DFT results

Compound & Space group & Theory & Formation enthalpy [eV atom⁻¹] \\
\hline
LaPdPt$_{2}$Au$_{2}$ & Cmmm & r2SCAN & -0.68 \\
ScInS$_{2}$ & R$\bar{3}$m & r2SCAN+rVV10 & -1.51 \\
CsPbBrF2 & P4mm & r2SCAN & -2.28 \\
FeRh4Ir & P4/mmm & r2SCAN & -0.05 \\
Zr$_{2}$Nb$_{2}$MoAl & Ama2 & PBEsol & -0.18 \\
CaY$_{2}$Se$_{4}$ & Cmmm & r2SCAN+rVV10 & -2.12 \\
AuSiP & P6$_{3}$mc & optB86b-vdW & -0.18 \\
Na2SrTa2O7 & I4/mmm & r2SCAN & -2.95 \\
LiNbWO$_{6}$ & R3 & HSE06 & -2.40 \\
YPtSi & I4$_{1}$md & r2SCAN & -1.28 \\
KSn2H & P3m1 & r2SCAN & -0.20 \\
BaRh$_{2}$Si$_{2}$ & I4/mmm & r2SCAN & -0.94 \\
MgGa2GeN4 & I-42m & HSE06 & -0.57 \\
Li$_{7}$Ba$_{2}$Pd & R3m & r2SCAN & -0.10 \\
CaIn$_{3}$P$_{3}$ & P3m1 & r2SCAN & -0.65 \\
Lu$_{2}$H$_{3}$Br$_{2}$ & R$\bar{3}$m & r2SCAN+rVV10 & -1.10 \\
α-cadmium uranate & - & r2SCAN+D4 & -2.68 \\
TaSeS & P63mc & r2SCAN & -1.06 \\
YBe$_{2}$Ge$_{2}$ & I4/mmm & r2SCAN & -0.34 \\
BaZnOTe & R3m & r2SCAN & -1.84 \\
LuSc2RhC4 & Immm & r2SCAN & -0.57 \\
TlMgSiTe3 & P-31m & r2SCAN+rVV10 & -0.50 \\
LiPtSi$_{4}$ & I4/mcm & r2SCAN & -0.13 \\
Sc2NF2 & P-3m1 & r2SCAN+rVV10 & -3.19 \\